{"formula": "CoMn", "sg": "P4/mmm", "case": "on the lattice of IrMn", "xc": "r2SCAN", "magnetization M [Bohr magnetons per atom]": 0.81}